Calculated properties

According to hybrid DFT (HSE06), triclinic Br5Cl3TaTl in P1, triclinic has a theoretical band gap of 2.71 eV.